Simulation summary

formula, case, method, remark, mean phonon-defect scattering rate at 1.5 THz (force-constant perturbation only) [ns⁻¹], mean phonon-defect scattering rate at 2 THz (force-constant perturbation only) [ns⁻¹], mean phonon-defect scattering rate at 3 THz (force-constant perturbation only) [ns⁻¹], mean phonon-defect scattering rate at 4 THz (force-constant perturbation only) [ns⁻¹], mean phonon-defect scattering rate at 6 THz (force-constant perturbation only) [ns⁻¹], mean phonon-defect scattering rate at 8 THz (force-constant perturbation only) [ns⁻¹]
zinc-blende boron monophosphide, "C_{i}, q = +1, S = 1/2, n_def = 1 × 10²⁰ cm⁻³, no scattering by free electrons or holes", PBEsol (partly with r2SCAN force constants) + T-matrix and Boltzmann transport, "the same calculation in r2SCAN missed its lab check on dopants that give free carriers; leaves out scattering by the defect's spin or reorientation; from a small supercell, whose images affect the defect strongly", 0.20, 0.69, 4.9, 27, 140, 83